Ru(10-11) with adsorbed CCHCHCHC
functional: rev-vdW-DF2
remark: this method missed its lab check
formation energy (against CH4(g) and H2(g)): 3.55 eV